Simulation summary

- KSc(SO4)2 (space group P-3m1): PBE0 E_f -2.15 eV atom⁻¹